HSE06 gives Al6 In1 P7 [R3m, #160] ([11-20] axis strained uniaxially by -1%) a theoretical smallest direct gap of 2.862 eV, a strain energy per atom of 0.879 meV/atom and a uniaxial stress (+ tensile, − compressive) of -1.317 GPa.
BLYP gives La1 O2 Te1 Y1 [I4mm, #107] (biaxially strained by -0.8% in the (001) plane) a direction-averaged hole mass mh (harmonic mean) of 0.503 m_e.
optB88-vdW gives Au3 Te4 V1 [P-42m, #111] a N(E) within ~0.2 eV of EF of 0.292 states/eV per atom.
HSE06 gives AgAu3Sb [C2/c] a volume per atom of 19 Å3/atom.